[r2SCAN] monoclinic Mo12AlTi (P2/m, #10), 6 GPa: volume = 15.2 Å³/atom
[LDA] CS2 (Cmce), at 2 GPa: volume = 19.1 Å³/atom
[HISS] hexagonal InY2C (P6_3/mmc, #194): volume = 23.0 Å³/atom
[LDA] cubic Al2PtRh (Fm-3m, #225): volume = 13.5 Å³/atom